crystal; symmetry; case; functional; remark; result
Hf₃N₂O₃; Cmcm; at a pressure of 6 GPa; DFT-PBE; -; directionally averaged hole effective mass (harmonic mean) 0.978 m₀
PbIn₂ZrO₆; R32; -; TPSS; -; directionally averaged hole effective mass (harmonic mean) 1.981 m₀
Ge₂N₂O; Imm2; -3% [010] uniaxial strain; DFT-PBE; doubtful; directionally averaged hole effective mass (harmonic mean) 1.375 m₀
Li₂ScBiS₄; C2/m; -; mBJ; -; directionally averaged hole effective mass (harmonic mean) 0.717 m₀
GaAlSb2; Cm; +1.2% uniaxial strain along [100]; DFT-PBEsol; -; "directionally averaged hole effective mass (harmonic mean) 0.096 m₀; strain energy 1.102 meV/atom; uniaxial stress (tension positive) 1.058 GPa"
MgSn₂O₅; Cmcm; +2% [010] uniaxial strain; DFT-PBE; doubtful; directionally averaged hole effective mass (harmonic mean) 1.610 m₀
ordered Cd₀.₅Zn₀.₅Te; R3m; +1% isotropic strain within the (0001) plane; DFT (LDA); -; "directionally averaged hole effective mass (harmonic mean) 0.161 m₀; strain energy 1.684 meV/atom; average in-plane stress (σxx + σyy)/2 (tensile > 0) 0.869 GPa"
Ga5AlP6; P3m1; -; GLLB-SC; -; directionally averaged hole effective mass (harmonic mean) 0.309 m₀